Q: What does rev-vdW-DF2 give for the reaction SiH3CH3* → SiH2CH3* + H* on Si-terminated PtSi(011) (axes b < a < c) (remark: this method missed its lab check)?
A: The activation energy (Ea) relative to the adsorbed reactant state is 0.35 eV and the transition-state energy referenced to the vapor-phase reactant is 0.04 eV.